GGA-PBEsol run on LiCuAg3Zn4 (Imm2) finished: density of states within about 0.4 eV of the Fermi level = 0.268 states/eV per atom, energy of mixing from LiAg4Zn4 and LiCu4Zn4 in the I4/mmm structure = 17.39 meV/atom
r²SCAN run on Ti3Rh2NiGaAl2 (Amm2), Ni_{Ti} (q = 0) center (site 2 of 2), supercell of 27 atoms finished: density of states within about 0.4 eV of the Fermi level = 0.586 states/eV per atom
HSE12 run on Z phase (NbCrN), N_{Cr} (q = 0) center, supercell of 24 atoms finished: density of states within about 0.4 eV of the Fermi level = 0.267 states/eV per atom
r2SCAN+SOC run on ZrSiP2 (Pm), Sn_{Si} center, dopant: Sn, 14.3% finished: density of states within about 0.4 eV of the Fermi level = 0.074 states/eV per atom
GGA-PBEsol run on SrAu8Ag3 (Cm), Li substituting for Ag (next to 3 Ag, 12 Au and 1 Sr), 1 in 9 finished: density of states within about 0.4 eV of the Fermi level = 0.250 states/eV per atom
HSE run on NbVCu2Ge4 (P4mm), Mo substituting for V, 1 in 4 finished: density of states within about 0.4 eV of the Fermi level = 0.164 states/eV per atom
HSE run on Hf5Si3 (P63/mcm) finished: density of states within about 0.4 eV of the Fermi level = 0.359 states/eV per atom
r²SCAN run on Pd3AuTe8 (C2/m) finished: density of states within about 0.4 eV of the Fermi level = 0.488 states/eV per atom
r²SCAN run on Mn2V3O8 (C2/m), Bi_{Mn} center, 1/4 substitution finished: density of states within about 0.4 eV of the Fermi level = 0.266 states/eV per atom, spin polarisation near the Fermi level = 99.62 %, net spin moment of the cell = 22 μB, largest spin moment on one atom = 4.295 μB
r2SCAN+D3(BJ) run on Si8CGe7 (Pm), Ga_{Si} center (site 3 of 8), 1/16 substitution finished: density of states within about 0.4 eV of the Fermi level = 0.127 states/eV per atom
vdW-DF-cx run on Ca3PtZn8 (R-3m), Cu_{Zn} center (6-fold site), 1/32 substitution finished: density of states within about 0.4 eV of the Fermi level = 0.423 states/eV per atom
DFT-LDA run on Ti3Ni4 (R-3) finished: density of states within about 0.4 eV of the Fermi level = 0.913 states/eV per atom
GGA-PBEsol run on Sc12In3Sn (P4/mmm) (remark: doubtful: the average over energy may be far from the value at the Fermi level itself, and can even change the other way) finished: density of states within about 0.4 eV of the Fermi level = 1.468 states/eV per atom
HSEsol run on Hf4SSe4Te3 (P1), Vac_{Hf} (q = 0) center (next to 2 S and 4 Se), supercell of 24 atoms (remark: doubtful: the cell, or its vacuum, may be too small for this result) finished: density of states within about 0.4 eV of the Fermi level = 0.256 states/eV per atom
HSE run on CeNiSb2 (P4/nmm) finished: density of states within about 0.4 eV of the Fermi level = 0.714 states/eV per atom
optB86b-vdW run on NbVF6 (Fm-3m) (remark: not the ground state) finished: density of states within about 0.4 eV of the Fermi level = 0.647 states/eV per atom, spin polarisation near the Fermi level = -49.70 %, largest spin moment on one atom = 2.424 μB
N12 run on Zr3AlN (Cmcm) finished: density of states within about 0.4 eV of the Fermi level = 0.588 states/eV per atom
HSE run on Pd3Tl2S2 (R-3m), N_{i} (q = 0) center, supercell of 28 atoms finished: density of states within about 0.4 eV of the Fermi level = 0.358 states/eV per atom
r²SCAN run on Si2C (I-4m2), Bi_{Si} center (next to 4 C), 1/20 substitution finished: density of states within about 0.4 eV of the Fermi level = 0.189 states/eV per atom
HSE run on CuI3 (P-1) finished: density of states within about 0.4 eV of the Fermi level = 0.424 states/eV per atom
HSE run on Pd5Ag (P4/mmm), O_{i} (q = 0) center, supercell of 54 atoms finished: density of states within about 0.4 eV of the Fermi level = 0.929 states/eV per atom
r²SCAN run on Mo3VS3Se5 (P3m1), Al_{Mo} center (site 1 of 3), 1/9 substitution finished: density of states within about 0.4 eV of the Fermi level = 0.264 states/eV per atom, spin polarisation near the Fermi level = -9.70 %, net spin moment of the cell = 5.577 μB, largest spin moment on one atom = 1.082 μB
r²SCAN run on V11Fe (C2/m), Va_{V} (q = 0) center (site 1 of 5), supercell of 24 atoms finished: density of states within about 0.4 eV of the Fermi level = 1.294 states/eV per atom
GGA-PBEsol run on Ta6VRu (I4/mmm), W_{V} center, 1/4 substitution finished: density of states within about 0.4 eV of the Fermi level = 0.881 states/eV per atom
GGA-PBEsol run on rutile VO2 (P4_2/mnm), Br_{O} center, 1/16 substitution finished: density of states within about 0.4 eV of the Fermi level = 0.525 states/eV per atom, spin polarisation near the Fermi level = 59.83 %, net spin moment of the cell = 6.994 μB, largest spin moment on one atom = 1.140 μB
GGA-PBEsol run on Fe3CuSb12 (R-3), Vac_{Fe} (q = 0) center, supercell of 32 atoms finished: density of states within about 0.4 eV of the Fermi level = 0.581 states/eV per atom, largest spin moment on one atom = 0.000 μB
SOGGA11 run on Nb4Co2Ag (Cmmm) finished: density of states within about 0.4 eV of the Fermi level = 1.099 states/eV per atom, energy of mixing from Nb4Co3 and Nb4Ag3 in the P6/mmm structure = 61.30 meV/atom
MS-PBEl run on MoSi2-type Ti2Pd (I4/mmm), La_{Ti} center, 1/18 substitution finished: density of states within about 0.4 eV of the Fermi level = 0.774 states/eV per atom
GGA-PBEsol run on ScZn2Ga (P4/mmm), Ge_{Ga} center, dopant: Ge, 25% finished: density of states within about 0.4 eV of the Fermi level = 0.457 states/eV per atom
HISS+SOC run on La2GaSi3 (Fmmm) finished: density of states within about 0.4 eV of the Fermi level = 0.480 states/eV per atom
r2SCAN+rVV10 run on Hf3Pd3Zn2 (P63/mcm) (remark: doubtful: the average over energy may be far from the value at the Fermi level itself, and can even change the other way) finished: density of states within about 0.4 eV of the Fermi level = 0.593 states/eV per atom
r²SCAN run on LaRhAl11 (P-1) finished: density of states within about 0.4 eV of the Fermi level = 0.376 states/eV per atom